r2SCAN+rVV10 predicts that an O vacancy near the interface of HfO2/SiO2 on Si(001) (2.1 Å into the amorphous SiO2 from interface 3, the second interface of SiO2 with HfO2, total charge 0, reaction: Si-Si + H2 → Si-H + H-Si) (remark: one path at one site in one model; not checked against measurements) has a formation energy of the initial state from the neutral site and gas-phase H$_2$ of -0.28 eV, an energy of the transition state with respect to the neutral site plus free H$_2$ of 1.27 eV and a final-state energy relative to the isolated neutral site and gas-phase H$_2$ of -2.09 eV. HSE06 ΔSCF on r2SCAN geometries gives the point defect H$_\text{i}$ in tetragonal germanium oxide (charge +1, atom: Ge with 6 O at 1.83 to 2.01 Å, 2.4 Å from the defect) (remark: such values missed their lab check) a Ge 2p core-level shift (CLS) referenced to the ideal bulk crystal of 0.59 eV. B2GP-PLYP-D3(BJ)//ωB97X-D3(BJ) predicts that the unimolecular decomposition of H$_2$CS(g) to HCS(g) and H(g) (remark: not checked against measurements) has a ΔE$_{diss}$(0 K) of 3.81 eV. DFT (PBEsol) gives diffusion of the Ti$_\text{Y}$-V$_\text{Y}$ complex in cubic yttrium(III) oxide (Ia$\bar{3}$) (path: the lowest for long-range travel, charge -2) (remark: not checked against measurements) a migration barrier E$_m$ of 2.63 eV. HSE06 hybrid DFT predicts that a Hf atom (bonded to 7 O at 2.04 to 2.48 Å; 2.5 Å from the defect's centre; 1.5 Å into the monoclinic HfO2 from the interface) at an O vacancy (charge +2; 0.2 Å into the monoclinic HfO2 from the interface) in a stack of amorphous SiO$_2$ with a monoclinic HfO$_2$(001) overlayer (remark: one small model of the interface; includes a wider rearrangement of the stack; atoms move off their sites; the defect has rebonded away from its first site; not converged with the cell's size) has a ground-state IAO charge of Hf of 1.59 e. B2GP-PLYP-D3(BJ)//ωB97X-D3(BJ) predicts that the gas-phase ion-pair dissociation e⁻ + InF(NH$_2$)$_2$ → In(NH$_2$)$_2$⁺ + F⁻ + e⁻ (remark: not checked against measurements) has a thermochemical threshold at 0 K of 8.16 eV. PBE0-D3(BJ)/SMD//B3LYP-D4 gives the aqueous cleavage of the Si-N bond of Si(OPO(OH)2)(OH)2-NHSiH3 (a cluster model of nitride in phosphoric acid) by OH⁻ (3 additional explicit waters, etchant concentration 1 mol/L, associative mechanism, alternative to the lowest-energy path located) (remark: this method missed its lab check; ωB97M-V's Si-N barriers are far below those from measured etch rates) a ΔG‡(25 °C, largest rise from reactants or any earlier minimum) of 64.4 kJ mol⁻¹. PBEsol on r2SCAN geometries predicts that W in solid solution in Nb$_2$N (diniobium nitride) (P$\bar{3}$1m) (rich limits from the elemental reference phases or the onset of spontaneous vacancy formation, neglecting secondary compound phases) (remark: the same calculation in r2SCAN missed its lab check) has an equilibrium E$_a$ for Nb-vacancy-assisted diffusion from the ground-state site, Nb-rich of 6.73 eV and an activation energy for Nb-vacancy-mediated diffusion at equilibrium under N-rich conditions, referenced to the most stable site of 5.12 eV.